R3m InGaZnO4 with 25% of the Zn atoms replaced by Ge (3.1×10²¹ cm⁻³), periodically doped crystal, Ga and Zn segregated by layer, neutral dopants in a Cs configuration, cell held at the pristine r2SCAN size and shape, no spin-orbit interaction by LAK on r²SCAN geometries (remark: not checked against measurements; the host is distorted throughout the cell; the valence band edge is ill-defined) => theoretical Ge s gap-level centroid, E − E_VBM 1.61 eV, theoretical Ge-s impurity band bottom relative to EV 1.27 eV, theoretical upper band edge of the Ge s-derived gap state, measured from the VBM 1.77 eV, occupancy of the Ge s gap level 100 %, Ge s gap level, fraction on Ge 32 %